First-principles data

When a surface O atom (bonded to Hf, and to W of the adsorbate; 2.6 Å below the adsorbate-free surface's top heavy atom) beside intact adsorbed WF6 on amorphous HfO2 bearing 6.7 fluorine atoms per square nanometer (areal coverage of 0.84 per square nanometer) is calculated with r²SCAN ΔSCF on r²SCAN+rVV10 geometries (remark: its lab check passed, but had no case like this; one small patch, and a learned potential made the glass; the surface is metastable, as it has a lower form; a bond of the surface opens), the BE(O 1s) relative to E_vac of the surface prior to adsorption (single-line experimental calibration) is 536.61 eV, the EB(O 1s) − EB(substrate O 1s) is 0.98 eV, the initial-state component of the O 1s binding energy shift with respect to the substrate line is 0.87 eV and the final-state contribution to the O 1s core-level shift relative to the substrate peak is 0.11 eV.
When a surface O atom (bonded to 2 Al, and to C of the adsorbate; 0.2 Å above the adsorbate-free surface's top heavy atom) beside intact adsorbed COS on bare (0001) surface of α-Al2O3 (areal coverage of 0.73 per square nanometer) is calculated with HSE06 ΔSCF on r²SCAN+rVV10 geometries (remark: its lab check passed, but had no case like this), the BE(O 1s) relative to E_vac of the surface prior to adsorption (single-line experimental calibration) is 538.17 eV and the EB(O 1s) − EB(substrate O 1s) is 2.94 eV.
When a surface O atom (bonded to Si, and to Zr of the adsorbate; 0.5 Å below the adsorbate-free surface's top heavy atom; one of 3 alike) beside the adsorbed product of the step O-H* + (O)2Zr(C5H5)(NMe2)* → (O)3Zr(C5H5)* + HNMe2 (earlier: ZrCp(NMe2)3 binds at O-H and loses NMe2 as HNMe2, then the grafted group loses NMe2 as HNMe2 to another O-H) on amorphous SiO2 with 4.1 OH groups/nm² (areal coverage of 0.69 per square nanometer) is calculated with HSE06 ΔSCF on r²SCAN+rVV10 geometries (remark: its lab check passed, but had no case like this; one small patch, and a learned potential made the glass; the surface is metastable, as it has a lower form; the product may have lower forms), the BE(O 1s) relative to E_vac of the surface prior to adsorption (single-line experimental calibration) is 536.92 eV and the EB(O 1s) − EB(substrate O 1s) is -1.25 eV.
We ran HSE06 ΔSCF on r²SCAN+rVV10 geometries on a surface O atom (bonded to Zn, and to Si of the adsorbate; accepting an H bond from O; 0.1 Å below the adsorbate-free surface's top heavy atom) beside the adsorbed product of the step O-H* + SiH(NMe2)3 → O-SiH(NMe2)2* + HNMe2 on hydroxylated wurtzite-phase ZnO(10-10) carrying 3.0 terminal and 3.0 bridging OH with 3.0 co-adsorbed H2O per nm² (areal coverage of 0.75 per square nanometer) (remark: its lab check passed, but had no case like this; the product may have lower forms) and found that its BE(O 1s) relative to E_vac of the surface prior to adsorption (single-line experimental calibration) is 535.14 eV and its EB(O 1s) − EB(substrate O 1s) is 0.19 eV.